the transition state of the gas-phase oxidative addition WCp2 + SiH4 → WH(SiH3)Cp2, singlet path / ωB97X-D3(BJ) (remark: spin-contaminated) / length of the Si-H bond being cleaved 1.50 angstrom / breaking-bond Si-H MBO 0.85 / incipient W–Si bond distance 3.57 angstrom / Mayer bond order between the bond-forming W and Si atoms 0.12 / incipient W–H bond distance 2.47 angstrom / Mayer bond order between the bond-forming W and H atoms 0.09
*BHN(C(CH3)(NCH3))(CH3) → *Me-amd + *BH over Rh(111), Me-amd: N,N'-dimethylacetamidinate / harmonic transition-state theory on RPBE//rev-vdW-DF2 (remark: only an estimate, as no saddle converged) / log10 k_fwd (s⁻¹) at 200 °C 8.6 / log10 k_fwd (s⁻¹) at 300 °C 9.6 / log10 k_fwd (s⁻¹) at 400 °C 10.3 / log10 of the reverse reaction rate per site in s⁻¹ at unit coverages and 300 °C 7.6
CuAu-ordered Ga0.5Al0.5As (space group P-4m2, #115), point defect Li_i, ordered alloy, chemical potentials referenced to the elemental phases / HSE (remark: a lower state may be missing; not checked against measurements) / midgap formation energy -0.40 eV / most stable charge state with the Fermi level at midgap 1 e / charge-state +1 formation energy (E_F at the VB maximum) -1.32 eV
surface-fluorinated monoclinic HfO2(-111) (F coverage: 18.3 atoms/nm²), reaction Hf(TMEDA)* + 4 F* → Hf vacancy + HfF4(TMEDA)(g) (TMEDA = tetramethylethylenediamine) at a top Hf atom (originally bonded to already come out onto the surface, 6.3 Å from its site, and has 6 F), for a reconstructed variant of the surface, lateral cell area 1.31 nm² / RPBE//r²SCAN+rVV10 (remark: not checked against measurements; the surface has many rebuilt forms, and lower ones may exist; the surface is metastable, as it has a lower form) / energy to desorb the etch product 0.39 eV